Simulation summary

crystal  symmetry  method  result
ZrCl₄ (zirconium(IV) chloride)  P2/c, no. 13  derived from perturbation theory for the dielectric response (r2SCAN)  refractive index for light polarised along the slowest principal axis 1.87; largest principal Born effective charge of Zr 4.91 e
Hf₄C₂NCl₂  P3̄m1, no. 164  r2SCAN+rVV10, for the best-conducting or the mean polarisation  energy of the lowest-lying plasmon mode for the most conducting or the mean polarization 2.21 eV